First-principles data

## gaseous BF(CH3)2
ωB97X-D3(BJ) results
dipole moment: 1.46 D

## gaseous triplet CuH(CH3O)I
ωB97X-D3(BJ) results
remark: a species has a lower, rearranged form; a species is a high-lying triplet, not what would really form
dipole moment: 3.93 D

## gaseous Zr(OH)4
ωB97X-D3(BJ) results
dipole moment: 0.07 D

## gaseous GeH3PH2
ωB97X-D3(BJ) results
dipole moment: 0.74 D

## gaseous NiH(SiCl3)(CO)3
ωB97X-D3(BJ) results
dipole moment: 2.72 D

## gaseous Pt(SiH3)2(CH3)2(CO)2
ωB97X-D3(BJ) results
dipole moment: 2.42 D

## gaseous Rh(SiHCl2)(CO)4
ωB97X-D3(BJ) results
dipole moment: 3.04 D

## gaseous Fe2(C3H6Se2)(CO)6 (C3H6Se2 has SMILES [Se-]CCC[Se-]), from the crystal with space group P21, 2 formula units per primitive cell, an ordered model of a disordered crystal
rev-vdW-DF2 results
dipole moment: 5.34 D
harmonic frequency of the softest vibrational mode: 24 cm-1
mean bond length ⟨d(Fe–C)⟩: 1.768 Å
mean bond length ⟨d(Fe–Se)⟩: 2.384 Å
mean bridged Fe-Fe distance: 2.555 Å

## gaseous Ru(CH3CH(CH3)O)F4
ωB97X-D3(BJ) results
dipole moment: 3.89 D

## gaseous PtCl2(cod), name: dichloro(1,5-cyclooctadiene)platinum
ωB97M-V without VV10//ωB97X-D3(BJ) results
dipole moment: 8.71 D

## gaseous IrCl2F4
ωB97X-D3(BJ) results
dipole moment: 2.54 D

## gaseous BCl(NH2)2
ωB97X-D3(BJ) results
dipole moment: 2.82 D

## gaseous Sc(NH2)2Br
ωB97X-D3(BJ) results
dipole moment: 3.43 D

## gaseous W(OH)4Cl
ωB97X-D3(BJ) results
dipole moment: 0.44 D

## gaseous RuH3(O)F
ωB97X-D3(BJ) results
remark: a species has a lower, rearranged form
dipole moment: 2.28 D

## gaseous Ir(SiClF2)Cl2
ωB97X-D3(BJ) results
dipole moment: 1.75 D